Relaxed structures from a DFT study of Ag on Mo's site in free-standing monolayer 2H-MoTe2

They can include metastable forms and reference structures, such as a clean host or a free molecule. Learned potentials proposed many of the starting structures, and made any amorphous part.

A slab (AgMo35Te72, charge +2, net moment 1 μB), relaxed in r2SCAN+rVV10:
108
Lattice="21.2375 0 0 -10.6187 18.3922 0 0 0 20" pbc="T T F"
Te -1.784 5.161 8.137
Te 1.779 5.156 8.141
Te 7.099 2.048 8.21
Te 14.141 2.049 8.212
Te -0.001 2.148 8.246
Te 3.582 2.055 8.186
Te 10.619 2.055 8.195
Te 17.658 2.052 8.192
Te 5.32 5.127 8.205
Te 8.854 5.117 8.204
Te 12.383 5.117 8.204
Te 15.916 5.13 8.202
Te -3.549 8.187 8.197
Te 0 8.178 8.215
Te 3.549 8.184 8.197
Te 7.088 8.18 8.196
Te 10.618 8.182 8.212
Te 14.148 8.181 8.196
Te -5.31 11.235 8.212
Te -1.766 11.241 8.197
Te 1.767 11.241 8.197
Te 5.311 11.233 8.213
Te 8.853 11.245 8.218
Te 12.384 11.245 8.216
Te -7.032 14.277 8.181
Te -3.525 14.299 8.222
Te 0 14.302 8.201
Te 3.526 14.298 8.224
Te 7.032 14.277 8.181
Te -5.244 17.341 8.171
Te 5.242 17.337 8.164
Te -1.754 17.375 8.207
Te 1.756 17.376 8.208
Te 10.618 14.329 8.262
Te -8.709 17.339 8.266
Te 8.699 17.339 8.266
Mo 3.718 0.03 10.015
Mo 10.62 0.022 10.004
Mo 17.505 0.025 10.016
Mo 5.325 3.078 9.998
Mo 8.862 3.071 10.003
Mo 12.375 3.07 10.003
Mo 15.915 3.086 9.998
Mo 1.869 3.178 9.972
Mo 19.372 3.193 9.975
Mo -3.528 6.141 9.993
Mo -0.004 6.091 9.984
Mo 3.524 6.14 9.993
Mo 7.086 6.147 10
Mo 10.618 6.136 10.003
Mo 14.151 6.147 10
Mo -1.783 9.204 9.996
Mo 1.784 9.204 9.997
Mo 5.323 9.186 10.002
Mo 8.84 9.202 10.008
Mo 12.394 9.203 10.008
Mo 15.914 9.188 10.001
Mo -3.53 12.248 10.005
Mo 3.532 12.246 10.006
Mo -7.076 12.27 10.013
Mo 0.001 12.259 10.002
Mo 7.075 12.272 10.013
Mo 10.62 12.258 10.022
Mo -8.732 15.255 10.038
Mo -5.311 15.327 10.015
Mo -1.752 15.332 10.006
Mo 1.752 15.333 10.006
Mo 5.313 15.331 10.016
Mo 8.732 15.253 10.038
Mo -3.531 18.384 10.006
Mo 3.539 18.381 10.007
Ag 10.611 17.879 10.088
Te -0.005 2.032 11.612
Te 3.564 2.074 11.804
Te 7.094 2.054 11.795
Te 10.619 2.057 11.812
Te 14.146 2.055 11.793
Te 17.673 2.072 11.802
Te -1.776 5.146 11.829
Te 1.769 5.137 11.824
Te 5.313 5.128 11.79
Te 8.851 5.117 11.801
Te 12.385 5.118 11.8
Te 15.922 5.131 11.792
Te -3.544 8.179 11.797
Te 0 8.166 11.77
Te 3.543 8.176 11.797
Te 7.083 8.174 11.811
Te 10.618 8.177 11.8
Te 14.153 8.176 11.81
Te -5.302 11.226 11.8
Te -1.763 11.233 11.806
Te 1.763 11.233 11.806
Te 5.302 11.224 11.801
Te 8.846 11.234 11.81
Te 12.392 11.234 11.811
Te -3.516 14.294 11.795
Te 0 14.298 11.808
Te 3.517 14.294 11.794
Te 10.618 14.313 11.806
Te -8.649 17.307 11.826
Te 8.637 17.305 11.829
Te -1.751 17.376 11.803
Te 1.754 17.377 11.802
Te -7.011 14.256 11.861
Te 7.01 14.257 11.862
Te -5.234 17.345 11.855
Te 5.232 17.342 11.863

A slab (AgMo35Te72, charge +2, net moment 3 μB), relaxed in r2SCAN+rVV10:
108
Lattice="21.2375 0 0 -10.6187 18.3922 0 0 0 20" pbc="T T F"
Te 3.572 2.07 8.195
Te 7.098 2.053 8.206
Te 10.62 2.058 8.192
Te 14.141 2.053 8.206
Te 17.668 2.069 8.196
Te -1.775 5.144 8.163
Te 1.777 5.145 8.163
Te 5.318 5.13 8.209
Te 8.853 5.119 8.201
Te 12.386 5.119 8.201
Te 15.921 5.129 8.209
Te -3.546 8.18 8.201
Te 0.001 8.169 8.226
Te 3.546 8.181 8.2
Te 7.086 8.178 8.19
Te 10.619 8.181 8.205
Te 14.152 8.178 8.191
Te -5.305 11.23 8.206
Te -1.764 11.235 8.195
Te 1.765 11.236 8.195
Te 5.306 11.23 8.205
Te 8.849 11.24 8.198
Te 12.389 11.241 8.198
Te -7.018 14.268 8.154
Te -3.519 14.297 8.211
Te 0 14.299 8.196
Te 3.519 14.296 8.21
Te 7.017 14.266 8.153
Te 10.619 14.323 8.215
Te -8.664 17.323 8.21
Te -5.232 17.345 8.151
Te 5.233 17.344 8.152
Te 8.663 17.32 8.208
Te -1.751 17.376 8.199
Te 1.751 17.376 8.198
Te 0.003 2.076 8.331
Mo 3.73 0.029 9.996
Mo 10.62 0.021 9.998
Mo 17.512 0.027 9.996
Mo 5.329 3.08 10.001
Mo 8.862 3.073 9.999
Mo 12.377 3.073 9.999
Mo 15.912 3.08 10.001
Mo 1.871 3.184 10.009
Mo 19.371 3.183 10.009
Mo -3.524 6.141 10.002
Mo 0.001 6.087 10.005
Mo 3.526 6.142 10.002
Mo 10.62 6.137 9.999
Mo 7.089 6.151 10
Mo 14.15 6.15 10
Mo -1.784 9.204 10.001
Mo 1.785 9.204 10.001
Mo 5.325 9.187 9.999
Mo 8.841 9.206 9.998
Mo 12.398 9.206 9.998
Mo 15.913 9.187 10
Mo -3.529 12.249 9.998
Mo 3.53 12.249 9.998
Mo -7.079 12.276 9.996
Mo 0 12.258 9.999
Mo 7.079 12.274 9.996
Mo 10.619 12.262 9.993
Mo -8.734 15.258 9.988
Mo -5.311 15.33 9.996
Mo -1.753 15.334 9.998
Mo 1.753 15.334 9.998
Mo 5.311 15.329 9.995
Mo 8.734 15.257 9.988
Ag 10.616 17.901 9.975
Mo -3.528 18.384 9.998
Mo 3.528 18.384 9.998
Te 0.003 2.11 11.711
Te 3.578 2.064 11.809
Te 7.1 2.051 11.793
Te 10.62 2.057 11.806
Te 14.14 2.051 11.792
Te 17.663 2.063 11.808
Te 5.32 5.13 11.793
Te 8.854 5.119 11.798
Te 12.385 5.119 11.798
Te 15.919 5.129 11.793
Te -1.778 5.15 11.849
Te 1.78 5.152 11.849
Te -3.547 8.183 11.801
Te 0.001 8.173 11.779
Te 3.548 8.184 11.801
Te 7.088 8.18 11.807
Te 10.619 8.183 11.791
Te 14.15 8.18 11.808
Te -5.308 11.233 11.79
Te -1.765 11.238 11.805
Te 1.766 11.238 11.804
Te 5.308 11.233 11.79
Te 8.852 11.244 11.793
Te 12.386 11.244 11.794
Te -7.025 14.274 11.833
Te -3.521 14.298 11.784
Te 0 14.3 11.801
Te 3.521 14.298 11.784
Te 7.025 14.273 11.833
Te 10.619 14.328 11.763
Te -8.683 17.333 11.762
Te -5.235 17.343 11.842
Te 5.235 17.343 11.841
Te 8.68 17.329 11.765
Te -1.751 17.376 11.798
Te 1.752 17.376 11.798

A slab (AgMo35Te72, charge +2, net moment 1 μB), relaxed in r2SCAN+rVV10:
108
Lattice="21.2375 0 0 -10.6187 18.3922 0 0 0 20" pbc="T T F"
Te 5.237 17.341 8.149
Te 3.573 2.067 8.193
Te 7.098 2.054 8.208
Te 10.62 2.059 8.192
Te 14.146 2.055 8.212
Te 17.669 2.064 8.198
Te 1.774 5.148 8.161
Te 5.317 5.129 8.21
Te 8.853 5.12 8.203
Te 12.386 5.12 8.204
Te 15.921 5.134 8.205
Te -1.78 5.157 8.156
Te -3.545 8.186 8.202
Te 0.002 8.174 8.224
Te 3.547 8.183 8.201
Te 7.086 8.179 8.193
Te 10.619 8.182 8.207
Te 14.152 8.181 8.195
Te -5.304 11.233 8.207
Te -1.762 11.239 8.197
Te 1.767 11.239 8.197
Te 5.308 11.231 8.207
Te 8.851 11.241 8.204
Te 12.39 11.241 8.202
Te -7.019 14.268 8.159
Te -3.518 14.299 8.214
Te 0.002 14.302 8.197
Te 3.522 14.299 8.215
Te 7.022 14.269 8.159
Te 10.619 14.321 8.225
Te -8.677 17.322 8.218
Te -5.237 17.346 8.159
Te 8.664 17.321 8.213
Te -1.75 17.378 8.203
Te 1.756 17.379 8.204
Te -0.003 2.087 8.324
Mo 3.719 0.031 10
Mo 10.621 0.025 10.001
Mo 17.505 0.025 10
Mo 5.326 3.079 10.002
Mo 8.863 3.073 10.001
Mo 12.376 3.073 10.001
Mo 15.919 3.091 10.001
Mo 1.871 3.181 10.004
Mo 19.377 3.2 10.003
Mo -3.529 6.143 10.002
Mo -0.003 6.093 10.003
Mo 3.525 6.143 10.002
Mo 7.087 6.149 10.001
Mo 10.619 6.139 10.001
Mo 14.153 6.149 10.002
Mo -1.781 9.206 10.002
Mo 1.785 9.206 10.002
Mo 5.324 9.189 10.001
Mo 8.841 9.204 10.001
Mo 12.395 9.205 10.001
Mo 15.916 9.192 10.001
Mo 3.534 12.249 10.001
Mo -7.074 12.273 10
Mo -3.529 12.251 10.001
Mo 0.003 12.262 10.001
Mo 7.077 12.275 10
Mo 10.622 12.26 9.999
Mo -8.73 15.255 9.998
Mo -5.309 15.329 10
Mo -1.75 15.335 10.001
Mo 1.753 15.335 10.001
Mo 5.315 15.334 10
Mo 8.734 15.254 9.998
Ag 10.607 17.885 9.994
Mo -3.528 18.387 10.001
Mo 3.541 18.382 10.001
Te -0.002 2.096 11.689
Te 3.575 2.065 11.811
Te 7.098 2.053 11.794
Te 10.62 2.059 11.81
Te 14.146 2.055 11.79
Te 17.668 2.062 11.804
Te 5.317 5.129 11.793
Te 8.853 5.12 11.799
Te 12.385 5.12 11.799
Te 15.92 5.134 11.798
Te -1.78 5.158 11.849
Te 1.775 5.15 11.844
Te -3.546 8.186 11.801
Te 0.002 8.175 11.78
Te 3.547 8.183 11.802
Te 7.087 8.179 11.809
Te 10.619 8.182 11.795
Te 14.151 8.182 11.808
Te -5.305 11.234 11.795
Te -1.763 11.24 11.805
Te 1.767 11.24 11.806
Te 5.309 11.232 11.795
Te 8.851 11.242 11.796
Te 12.39 11.242 11.798
Te -7.021 14.27 11.84
Te -3.519 14.299 11.788
Te 0.002 14.303 11.805
Te 3.523 14.299 11.786
Te 7.024 14.271 11.84
Te 10.619 14.323 11.772
Te -8.683 17.325 11.777
Te -5.238 17.345 11.842
Te 8.67 17.323 11.78
Te -1.751 17.378 11.799
Te 1.757 17.379 11.798
Te 5.238 17.341 11.851

A slab (AgMo35Te72, charge +2, net moment 1 μB), relaxed in r2SCAN+rVV10:
108
Lattice="21.2375 0 0 -10.6187 18.3922 0 0 0 20" pbc="T T F"
Te -1.769 5.185 8.135
Te 1.771 5.186 8.135
Te -7.017 14.269 8.139
Te 7.015 14.267 8.141
Te -5.244 17.334 8.136
Te 5.244 17.332 8.138
Te 7.092 2.043 8.209
Te 14.146 2.042 8.207
Te 3.56 2.055 8.206
Te 10.619 2.051 8.19
Te 17.682 2.052 8.209
Te 5.315 5.121 8.208
Te 8.852 5.11 8.204
Te 12.388 5.11 8.204
Te 15.924 5.119 8.208
Te -3.55 8.183 8.205
Te 0 8.19 8.222
Te 3.55 8.184 8.203
Te 7.086 8.17 8.191
Te 10.62 8.172 8.203
Te 14.152 8.17 8.191
Te -5.308 11.228 8.204
Te -1.767 11.242 8.194
Te 1.765 11.242 8.194
Te 5.306 11.227 8.204
Te 8.842 11.228 8.208
Te 12.394 11.229 8.208
Te -3.527 14.298 8.22
Te -0.001 14.3 8.193
Te 3.524 14.296 8.219
Te 10.617 14.284 8.207
Te -1.757 17.374 8.203
Te 1.757 17.374 8.204
Te 0.004 2.18 8.315
Te -8.729 17.311 8.305
Te 8.731 17.306 8.304
Mo 10.618 0.02 10
Mo 5.323 3.075 10
Mo 8.862 3.062 10
Mo 12.378 3.061 9.999
Mo 15.914 3.073 9.999
Mo -1.867 3.251 10
Mo 1.874 3.252 10
Mo -3.517 6.134 10
Mo 0.001 6.107 10
Mo 3.519 6.136 10
Mo 7.082 6.143 10
Mo 10.62 6.131 10
Mo 14.157 6.142 10
Mo -1.786 9.212 10
Mo 1.785 9.211 10
Mo 5.327 9.186 10
Mo 8.841 9.188 10
Mo 12.397 9.188 10
Mo 15.909 9.186 10
Mo -3.535 12.242 10
Mo 3.533 12.242 10
Mo 10.618 12.245 10
Mo -7.067 12.279 10
Mo -0.002 12.261 10
Mo 7.064 12.275 10
Mo -8.745 15.158 9.999
Mo 8.744 15.16 10
Mo -5.329 15.34 9.999
Mo -1.75 15.332 9.999
Mo 1.749 15.331 9.999
Mo 5.323 15.335 10
Mo -6.872 18.39 9.999
Mo -3.547 18.371 10
Mo 3.546 18.372 10
Mo 6.878 18.381 10
Ag 10.617 18.383 9.999
Te 0.004 2.181 11.685
Te -8.729 17.31 11.693
Te 8.731 17.306 11.695
Te 7.093 2.043 11.79
Te 14.146 2.042 11.791
Te 3.56 2.055 11.793
Te 10.62 2.051 11.809
Te 17.681 2.052 11.79
Te 5.315 5.121 11.791
Te 8.852 5.11 11.796
Te 12.387 5.11 11.795
Te 15.924 5.119 11.791
Te -3.55 8.183 11.796
Te 0 8.191 11.778
Te 3.55 8.184 11.796
Te 7.086 8.171 11.809
Te 10.619 8.172 11.796
Te 14.152 8.17 11.809
Te -5.308 11.228 11.796
Te -1.767 11.243 11.806
Te 1.765 11.243 11.806
Te 5.306 11.227 11.796
Te 8.842 11.229 11.792
Te 12.394 11.229 11.791
Te -3.527 14.298 11.779
Te -0.001 14.3 11.806
Te 3.524 14.296 11.78
Te 10.618 14.284 11.792
Te -1.757 17.374 11.796
Te 1.757 17.373 11.795
Te -1.768 5.184 11.865
Te 1.771 5.186 11.865
Te -7.018 14.271 11.86
Te 7.015 14.267 11.858
Te -5.245 17.334 11.862
Te 5.244 17.332 11.86

A slab (AgMo35Te72, net moment 1 μB), relaxed in r2SCAN+rVV10:
108
Lattice="21.2375 0 0 -10.6187 18.3922 0 0 0 20" pbc="T T F"
Te -1.771 5.209 8.135
Te -6.984 14.248 8.127
Te 6.992 14.257 8.122
Te 5.23 17.32 8.128
Te 7.092 2.043 8.21
Te 10.624 2.047 8.199
Te 14.161 2.032 8.209
Te 3.556 2.051 8.214
Te -0.022 2.217 8.214
Te 5.318 5.119 8.209
Te 8.856 5.112 8.205
Te 12.395 5.108 8.21
Te 15.933 5.112 8.208
Te 1.778 5.179 8.176
Te -3.543 8.189 8.206
Te 0.006 8.205 8.21
Te 3.548 8.189 8.199
Te 7.087 8.176 8.198
Te 10.622 8.181 8.21
Te 14.157 8.172 8.195
Te -5.295 11.225 8.208
Te -1.76 11.242 8.194
Te 1.766 11.243 8.195
Te 5.299 11.224 8.202
Te 8.842 11.248 8.21
Te 12.396 11.242 8.207
Te -3.507 14.292 8.21
Te 0.003 14.297 8.195
Te 3.519 14.292 8.22
Te -8.714 17.259 8.221
Te -5.245 17.339 8.178
Te -1.752 17.368 8.199
Te 1.753 17.368 8.203
Te 17.721 2.027 8.252
Te 10.616 14.337 8.261
Te 8.782 17.329 8.357
Mo 10.618 0.008 9.999
Ag 0.491 0.286 9.996
Mo 5.325 3.074 9.998
Mo 8.863 3.067 9.999
Mo 12.39 3.056 9.999
Mo 15.917 3.073 9.999
Mo 1.827 3.194 9.997
Mo -1.796 3.279 9.998
Mo -3.521 6.144 9.999
Mo 7.088 6.141 9.999
Mo 10.624 6.133 9.999
Mo 14.167 6.142 9.999
Mo -0.012 6.155 9.998
Mo 3.539 6.16 9.998
Mo -1.771 9.217 9.999
Mo 1.783 9.215 9.999
Mo 5.317 9.189 9.999
Mo 8.841 9.202 9.999
Mo 12.405 9.198 9.999
Mo 15.92 9.187 9.999
Mo -3.518 12.246 9.999
Mo 3.529 12.239 9.999
Mo 10.623 12.244 9.999
Mo -7.055 12.27 9.999
Mo 0.002 12.26 9.999
Mo 7.047 12.274 9.999
Mo -8.654 15.185 9.999
Mo 8.651 15.158 10.001
Mo -5.292 15.298 9.999
Mo -1.744 15.326 9.999
Mo 1.746 15.327 9.999
Mo 5.311 15.325 10
Mo 6.846 18.316 10
Mo -6.94 18.375 9.997
Mo -3.515 18.374 9.999
Mo 3.534 18.36 10
Te 8.778 17.326 11.648
Te 17.722 2.028 11.746
Te 10.618 14.337 11.739
Te 7.092 2.044 11.787
Te 10.624 2.048 11.799
Te 14.161 2.032 11.789
Te 3.556 2.051 11.781
Te -0.021 2.214 11.78
Te 5.317 5.118 11.787
Te 8.856 5.112 11.793
Te 12.395 5.108 11.789
Te 15.933 5.112 11.791
Te 1.778 5.178 11.82
Te -3.542 8.189 11.792
Te 0.006 8.204 11.787
Te 3.547 8.188 11.799
Te 7.086 8.175 11.799
Te 10.622 8.181 11.788
Te 14.158 8.172 11.803
Te -5.295 11.225 11.79
Te -1.76 11.242 11.804
Te 1.766 11.243 11.803
Te 5.299 11.223 11.796
Te 8.842 11.248 11.789
Te 12.397 11.242 11.791
Te -3.507 14.292 11.787
Te 0.003 14.297 11.804
Te 3.518 14.292 11.779
Te -8.717 17.26 11.774
Te -5.247 17.339 11.819
Te -1.753 17.368 11.799
Te 1.753 17.368 11.796
Te -1.77 5.209 11.862
Te -6.984 14.248 11.871
Te 6.991 14.255 11.878
Te 5.229 17.321 11.872

A slab (AgMo35Te72, net moment 3 μB), relaxed in r2SCAN+rVV10:
108
Lattice="21.2375 0 0 -10.6187 18.3922 0 0 0 20" pbc="T T F"
Te -6.997 14.262 8.136
Te 6.99 14.252 8.128
Te 5.237 17.324 8.143
Te 7.099 2.045 8.211
Te 10.628 2.048 8.2
Te 14.163 2.032 8.211
Te 17.718 2.029 8.235
Te 3.569 2.058 8.216
Te 0.002 2.206 8.211
Te 5.32 5.125 8.211
Te 8.858 5.114 8.206
Te 12.396 5.109 8.209
Te 15.933 5.109 8.209
Te -1.765 5.188 8.152
Te 1.783 5.184 8.168
Te -3.543 8.184 8.206
Te 0.004 8.2 8.213
Te 3.547 8.192 8.198
Te 7.087 8.179 8.2
Te 10.623 8.183 8.211
Te 14.157 8.173 8.196
Te -5.3 11.228 8.21
Te -1.764 11.241 8.194
Te 1.762 11.242 8.196
Te 5.294 11.224 8.201
Te 8.839 11.25 8.211
Te 12.393 11.245 8.208
Te -3.511 14.294 8.212
Te 0.001 14.296 8.196
Te 3.516 14.291 8.218
Te -8.71 17.284 8.215
Te -5.24 17.343 8.173
Te -1.749 17.368 8.2
Te 1.755 17.366 8.201
Te 10.618 14.337 8.254
Te 8.768 17.309 8.352
Mo 10.623 0.007 10
Ag 0.47 0.272 9.998
Mo 5.335 3.08 9.999
Mo 8.868 3.069 10
Mo 12.394 3.059 10
Mo 15.927 3.067 10
Mo -1.8 3.234 9.999
Mo 1.85 3.215 9.999
Mo -3.521 6.138 10
Mo -0.004 6.147 9.999
Mo 7.092 6.145 9.999
Mo 10.627 6.135 10
Mo 14.166 6.14 10
Mo 3.537 6.166 9.999
Mo -1.775 9.214 10
Mo 1.782 9.214 10
Mo 5.314 9.192 10
Mo 8.843 9.204 10
Mo 12.404 9.2 10
Mo 15.92 9.185 10
Mo -3.522 12.247 9.999
Mo 3.526 12.24 10
Mo -7.062 12.276 9.999
Mo -0.002 12.258 10
Mo 7.039 12.268 10
Mo 10.621 12.251 10
Mo -8.678 15.208 9.999
Mo 8.659 15.158 10
Mo -5.296 15.308 9.999
Mo -1.745 15.328 10
Mo 1.746 15.326 10
Mo 5.305 15.319 10
Mo 6.871 18.341 10
Mo -6.92 18.385 9.999
Mo -3.511 18.374 9.999
Mo 3.53 18.36 10
Te 10.618 14.337 11.745
Te 8.767 17.308 11.65
Te 7.098 2.045 11.788
Te 10.628 2.048 11.799
Te 14.163 2.032 11.789
Te 17.719 2.03 11.765
Te 3.569 2.058 11.782
Te 0.003 2.205 11.787
Te 5.32 5.125 11.788
Te 8.858 5.114 11.793
Te 12.396 5.109 11.791
Te 15.933 5.109 11.79
Te -1.765 5.188 11.847
Te 1.783 5.183 11.83
Te -3.543 8.184 11.793
Te 0.004 8.2 11.786
Te 3.547 8.192 11.801
Te 7.087 8.179 11.799
Te 10.623 8.183 11.789
Te 14.157 8.173 11.803
Te -5.301 11.228 11.789
Te -1.764 11.241 11.805
Te 1.762 11.242 11.804
Te 5.294 11.224 11.799
Te 8.839 11.25 11.788
Te 12.393 11.245 11.791
Te -3.512 14.294 11.786
Te 0.001 14.296 11.803
Te 3.516 14.291 11.782
Te -8.71 17.284 11.783
Te -5.241 17.343 11.825
Te -1.749 17.368 11.799
Te 1.755 17.366 11.799
Te -6.997 14.262 11.862
Te 6.99 14.252 11.872
Te 5.236 17.324 11.857

A slab (AgMo35Te72, net moment 1 μB), relaxed in r2SCAN+rVV10:
108
Lattice="21.2375 0 0 -10.6187 18.3922 0 0 0 20" pbc="T T F"
Te 1.777 5.186 8.138
Te -5.223 17.341 8.14
Te 8.638 17.284 8.13
Te 7.093 2.045 8.202
Te 14.156 2.05 8.206
Te 17.703 2.029 8.219
Te 3.546 2.052 8.233
Te 10.624 2.052 8.197
Te 5.308 5.123 8.211
Te 8.85 5.115 8.207
Te 12.392 5.116 8.204
Te 15.935 5.117 8.205
Te -1.765 5.156 8.156
Te -3.544 8.184 8.201
Te 0 8.187 8.216
Te 3.546 8.193 8.198
Te 7.085 8.182 8.198
Te 10.621 8.181 8.203
Te 14.156 8.179 8.199
Te -5.303 11.236 8.199
Te -1.766 11.241 8.195
Te 1.762 11.242 8.195
Te 5.297 11.232 8.197
Te 8.85 11.244 8.204
Te 12.389 11.249 8.206
Te -7.039 14.289 8.186
Te -3.521 14.295 8.21
Te -0.002 14.299 8.195
Te 3.512 14.291 8.203
Te 7.024 14.264 8.185
Te 10.615 14.332 8.225
Te 5.227 17.342 8.175
Te -8.689 17.352 8.19
Te -1.75 17.372 8.203
Te 1.752 17.368 8.197
Te 0.039 2.085 8.308
Mo 10.626 0.012 9.997
Mo 5.34 3.077 9.997
Mo 8.86 3.064 9.997
Mo 12.386 3.07 9.997
Mo 15.928 3.074 9.997
Mo -1.812 3.196 9.996
Mo 1.83 3.256 9.996
Mo -3.522 6.142 9.997
Mo 0.007 6.122 9.996
Mo 7.082 6.15 9.997
Mo 10.623 6.138 9.997
Mo 14.164 6.141 9.997
Mo 3.517 6.16 9.997
Mo -1.779 9.211 9.997
Mo 1.78 9.213 9.997
Mo 5.316 9.199 9.997
Mo 8.849 9.202 9.997
Mo 12.392 9.202 9.997
Mo 15.923 9.198 9.997
Mo -3.53 12.249 9.997
Mo 7.058 12.243 9.998
Mo -7.062 12.26 9.998
Mo -0.002 12.261 9.997
Mo 3.527 12.251 9.997
Mo 10.617 12.269 9.998
Mo -8.772 15.289 9.999
Mo -5.287 15.336 9.998
Mo -1.752 15.325 9.997
Mo 1.753 15.324 9.997
Mo 5.276 15.315 9.998
Mo 8.755 15.271 9.999
Ag 10.549 17.934 10.003
Mo -6.87 18.354 9.998
Mo -3.521 18.38 9.997
Mo 3.512 18.385 9.997
Mo 6.941 18.354 9.998
Te 0.039 2.08 11.679
Te 7.093 2.045 11.792
Te 17.704 2.03 11.775
Te 3.545 2.053 11.762
Te 10.624 2.052 11.797
Te 14.156 2.05 11.788
Te 5.308 5.123 11.783
Te 8.85 5.115 11.788
Te 12.392 5.116 11.79
Te 15.935 5.117 11.788
Te -1.764 5.155 11.836
Te -3.543 8.183 11.792
Te 0 8.187 11.777
Te 3.546 8.192 11.795
Te 7.085 8.182 11.797
Te 10.621 8.181 11.791
Te 14.156 8.179 11.795
Te -5.302 11.236 11.795
Te -1.766 11.241 11.799
Te 1.762 11.242 11.799
Te 5.297 11.231 11.797
Te 8.849 11.244 11.792
Te 12.39 11.248 11.789
Te -7.037 14.288 11.81
Te -3.521 14.295 11.785
Te -0.002 14.299 11.799
Te 3.512 14.291 11.792
Te 7.023 14.263 11.811
Te 10.615 14.331 11.772
Te 5.226 17.342 11.821
Te -8.686 17.35 11.81
Te -1.749 17.372 11.792
Te 1.752 17.368 11.798
Te 1.777 5.185 11.854
Te -5.221 17.341 11.856
Te 8.635 17.282 11.87

A slab (AgMo35Te72, net moment 5 μB), relaxed in r2SCAN+rVV10:
108
Lattice="21.2375 0 0 -10.6187 18.3922 0 0 0 20" pbc="T T F"
Te 3.532 2.04 8.225
Te 7.085 2.042 8.207
Te 10.621 2.047 8.201
Te 14.156 2.042 8.209
Te 17.706 2.038 8.225
Te 0.006 2.185 8.215
Te 5.31 5.115 8.208
Te 8.85 5.11 8.207
Te 12.39 5.109 8.207
Te 15.93 5.113 8.21
Te -1.775 5.172 8.171
Te 1.779 5.178 8.166
Te -3.543 8.189 8.202
Te 0.001 8.195 8.214
Te 3.546 8.19 8.202
Te 7.083 8.175 8.202
Te 10.62 8.175 8.207
Te 14.157 8.173 8.201
Te -5.299 11.23 8.201
Te -1.764 11.243 8.198
Te 1.767 11.243 8.2
Te 5.301 11.231 8.204
Te 8.846 11.237 8.209
Te 12.393 11.238 8.209
Te -7.03 14.27 8.171
Te -3.522 14.296 8.211
Te 0.001 14.301 8.2
Te 3.522 14.295 8.212
Te 7.028 14.268 8.178
Te 10.617 14.312 8.222
Te -8.723 17.306 8.21
Te -5.246 17.344 8.165
Te 5.25 17.344 8.176
Te 8.713 17.295 8.197
Te -1.753 17.369 8.2
Te 1.758 17.368 8.203
Mo 10.62 0.005 10
Mo 5.318 3.071 9.999
Mo 8.855 3.063 9.999
Mo 12.386 3.063 10
Mo 15.923 3.068 10.002
Mo -1.811 3.196 10.002
Mo 1.814 3.21 10
Mo 0.003 6.142 10.001
Mo 7.08 6.137 10
Mo 10.62 6.131 10
Mo 14.16 6.137 10
Mo -3.533 6.155 10.001
Mo 3.536 6.155 10
Mo -1.776 9.212 10
Mo 1.779 9.211 10.001
Mo 5.315 9.195 10.001
Mo 8.846 9.194 10.001
Mo 12.394 9.193 10
Mo 15.924 9.195 10
Mo -3.529 12.249 9.999
Mo -7.057 12.255 9.999
Mo 0 12.262 10.001
Mo 3.531 12.251 10.002
Mo 7.06 12.251 10.003
Mo 10.619 12.255 10.001
Mo -8.76 15.229 10
Mo 8.761 15.232 10.004
Mo -5.297 15.324 9.998
Mo -1.753 15.327 9.999
Mo 1.756 15.325 10.002
Mo 5.295 15.319 10.004
Mo -6.934 18.359 9.999
Mo -3.521 18.378 9.998
Mo 3.521 18.38 10.002
Mo 6.949 18.362 10.004
Ag 10.591 18.367 10.001
Te 3.533 2.04 11.774
Te 7.084 2.042 11.79
Te 10.62 2.047 11.798
Te 14.155 2.043 11.794
Te 17.706 2.04 11.781
Te 0.007 2.186 11.789
Te 5.311 5.114 11.791
Te 8.85 5.109 11.792
Te 12.39 5.11 11.793
Te 15.93 5.114 11.792
Te -1.775 5.173 11.831
Te 1.779 5.179 11.835
Te -3.544 8.19 11.799
Te 0.001 8.195 11.788
Te 3.546 8.189 11.799
Te 7.083 8.173 11.799
Te 10.621 8.174 11.793
Te 14.157 8.174 11.799
Te -5.299 11.231 11.797
Te -1.765 11.244 11.802
Te 1.765 11.243 11.803
Te 5.301 11.23 11.8
Te 8.847 11.236 11.794
Te 12.394 11.237 11.792
Te -7.028 14.27 11.827
Te -3.522 14.296 11.787
Te -0.001 14.301 11.802
Te 3.521 14.295 11.793
Te 7.029 14.267 11.829
Te 10.62 14.311 11.781
Te -8.72 17.307 11.792
Te -5.245 17.344 11.832
Te 5.249 17.345 11.83
Te 8.716 17.297 11.81
Te -1.755 17.369 11.798
Te 1.755 17.368 11.8
